First-principles data

Formula  Theory  Remark  Adsorption energy at the step foot, relative to the free atom (negative = bound) [eV]
a single Au adatom at a close-packed step of Pt(100)  RPBE  the same calculation in r2SCAN+rVV10 missed its lab check on metal adatoms  -2.720
single Ti atom adsorbed at the B step edge (triangular microfacet) of Ir(111)  r²SCAN+rVV10  this method missed its lab check on metal adatoms; the program warned about an electronic state  -7.194